First-principles data

monolayer MoSe2 on PdBi2 by r2SCAN+rVV10 with HSE06 band edges (remark: this method failed a lab check: a barrier's change between two contacts, against spectra) → electron barrier 0.411 eV, hole barrier 1.39 eV
rock salt LaO (Fm-3m, No. 225) by DFT (r2SCAN) → work of adhesion to Al(001) by r2SCAN 1.61 J/m², energy of the interface with Al(001) by r2SCAN 0.33 J/m², wetting ratio with Al(001) by r2SCAN 0.75
orthorhombic SrHfO3(010)/orthorhombic Ba2ZnAs2(110) interface by r2SCAN+rVV10 with HSE06 band edges → valence offset (film less substrate) -3.84 eV, conduction offset (film less substrate) 0.785 eV
MoTeS/PdSe2 van der Waals heterostructure by r2SCAN+rVV10 with HSE06 band edges → electron barrier from the lower sheet into the upper -0.963 eV
Ti2GaGe3 (C222, No. 21) by DFT (r2SCAN) → formation energy -0.38 eV per atom
β-Al0.5In0.25Ga1.25O3–β-Al0.25Ga1.75O3 heterointerface grown on β-Al0.25Ga1.75O3(010) by a dielectric-dependent hybrid + spin-orbit coupling → electron barrier from the first layer into the second 0.0171 eV, calculated first layer's gap 5.19 eV, calculated second layer's gap 5.31 eV
rhombohedral InSe(0001) covered by orthorhombic WTe2(001) by r2SCAN+rVV10 with HSE06 band edges (remark: this method failed a lab check: a barrier's change between two metals on one substrate) → electron barrier 0.152 eV, hole barrier 0.972 eV
cubic Cu(111) on cubic ScPd3(111), coincidence cell 3 by r2SCAN+rVV10 → work of separation 3.40 J/m², shortest distance across 2.44 Å, contact potential 0.596 eV
In0.1875Al0.25Ga0.5625As–Al0.4375Ga0.5625As heterointerface grown on GaAs(001) by HSE06 + spin-orbit coupling → electron barrier from the first layer into the second 0.303 eV, hole barrier from the first layer into the second 0.184 eV, calculated first layer's gap 1.43 eV, calculated second layer's gap 1.92 eV
rhombohedral B(11-20) covered by hexagonal NbGe2(10-10), coincidence cell 2 by r2SCAN+rVV10 with HSE06 band edges (remark: this method failed a lab check: a barrier's change between two metals on one substrate) → electron barrier 1.95 eV, hole barrier 0.0978 eV
cubic Au(100) on orthorhombic KNbO3(100) by r2SCAN+rVV10 (remark: this method failed a lab check: work of separation) → work of separation 0.341 J/m²
Zn0.0625Cd0.9375Se/Cd0.5Mg0.5Se0.5625Te0.4375 on Zn0.125Cd0.875Se(001) by HSE06 + spin-orbit coupling → electron barrier from the first layer into the second 0.729 eV, hole barrier from the first layer into the second -0.264 eV, calculated first layer's gap 1.41 eV, calculated second layer's gap 1.87 eV
P63mc ZnO(11-20) on R-3 ZnSnF6(01-12) by r2SCAN+rVV10 → work of separation 1.30 J/m², shortest distance across 1.99 Å, interface dipole -2.62 eV
orthorhombic Na2S5(011) on tetragonal Cu2ZnSnS4(001) by r2SCAN+rVV10 → shortest distance across 2.08 Å
Fm-3m GeTe(110) on P3121 B2O3(01-11) by r2SCAN+rVV10 → work of separation 0.207 J/m², shortest distance across 3.26 Å, interface dipole 0.0190 eV
P-6m2 TaN(10-10) on I4/mmm Ba3In2O6(001) by r2SCAN+rVV10 (remark: this method failed a lab check: work of separation) → work of separation 1.10 J/m²